Simulation summary

- Li5Mn3O8 (lithium manganese oxide) in P2/m, #10: r²SCAN+U (remark: the magnetic order is undecided) net spin moment 0.62 μ_B/atom